Calculated properties

We ran r2SCAN on Mo2W3N5 (space group P-6m2) and found that its D(E) averaged from about 0.2 eV below to about 0.2 eV above EF is 0.565 states/eV per atom. We ran r2SCAN on tetragonal Al2SiZr (space group No. 139) and found that its D(E) averaged from about 0.2 eV below to about 0.2 eV above EF is 0.391 states/eV per atom, its Fermi velocity averaged over the Fermi surface is 5.488 10⁵ m/s, its unscreened plasma energy averaged over polarisation directions is 4.862 eV, its Drude plasma frequency for light polarized in the basal plane is 4.488 eV, its intraband plasma frequency ωp (E ∥ c) is 5.533 eV and its directionally averaged resistivity–mean free path product is 13.06 10⁻¹⁶ Ω m². When tetragonal AuTi3 (space group No. 139) is calculated with PBEsol, the D(E) averaged from about 0.2 eV below to about 0.2 eV above EF is 1.392 states/eV per atom, the unscreened plasma energy averaged over polarisation directions is 3.782 eV, the Drude plasma frequency for light polarized in the basal plane is 4.167 eV, the intraband plasma frequency ωp (E ∥ c) is 2.860 eV, the directionally averaged resistivity–mean free path product is 9.055 10⁻¹⁶ Ω m² and the in-plane ρλ product is 7.836 10⁻¹⁶ Ω m². We ran LDA on orthorhombic Ba2Zn (space group No. 38) and found that its D(E) averaged from about 0.2 eV below to about 0.2 eV above EF is 0.978 states/eV per atom, its Fermi velocity averaged over the Fermi surface is 2.999 10⁵ m/s, its unscreened plasma energy averaged over polarisation directions is 3.023 eV and its directionally averaged resistivity–mean free path product is 24.33 10⁻¹⁶ Ω m². When SrAgPd2Ga (space group I-4m2) is calculated with WC, the D(E) averaged from about 0.2 eV below to about 0.2 eV above EF is 0.407 states/eV per atom. When P4Te3 (space group R-3m) is calculated with HSEsol, the D(E) averaged from about 0.2 eV below to about 0.2 eV above EF is 0.134 states/eV per atom. We ran AM05 on AlB2-type B2Zr and found that its D(E) averaged from about 0.2 eV below to about 0.2 eV above EF is 0.105 states/eV per atom. When Zr3AlC (space group Pm-3m) (on the lattice of Ti3AlC) is calculated with PBEsol, the D(E) averaged from about 0.2 eV below to about 0.2 eV above EF is 0.319 states/eV per atom. We ran r2SCAN+rVV10 on monoclinic Al4NbW3 (space group No. 6) (in the Ti3NbAl4 lattice) and found that its D(E) averaged from about 0.2 eV below to about 0.2 eV above EF is 0.497 states/eV per atom. When tetragonal ordered HgS0.75Se0.25 (space group No. 139) is calculated with LAK, the D(E) averaged from about 0.2 eV below to about 0.2 eV above EF is 0.455 states/eV per atom. We ran r2SCAN on hexagonal C2GeHf4S (space group No. 187) and found that its D(E) averaged from about 0.2 eV below to about 0.2 eV above EF is 0.335 states/eV per atom. We ran WC on trigonal Ni2P2Sc (space group No. 164) and found that its D(E) averaged from about 0.2 eV below to about 0.2 eV above EF is 0.804 states/eV per atom. When tetragonal CuIrMg4 (space group No. 123) is calculated with HSE06, the D(E) averaged from about 0.2 eV below to about 0.2 eV above EF is 0.287 states/eV per atom, the Hill-averaged shear modulus GH is 19.81 GPa, the modulus of elasticity (Hill average) is 52.71 GPa, the C11 is 87.34 GPa, the C12 is 51.73 GPa and the C13 is 29.79 GPa. We ran MS2 on tetragonal B2BaCu2 (space group No. 139) and found that its D(E) averaged from about 0.2 eV below to about 0.2 eV above EF is 0.316 states/eV per atom. When orthorhombic TaV (space group No. 65) is calculated with WC, the D(E) averaged from about 0.2 eV below to about 0.2 eV above EF is 1.663 states/eV per atom and the Fermi velocity averaged over the Fermi surface is 3.999 10⁵ m/s. When Nb2CSb MAX phase (space group P63/mmc) is calculated with SCAN, the D(E) averaged from about 0.2 eV below to about 0.2 eV above EF is 0.527 states/eV per atom.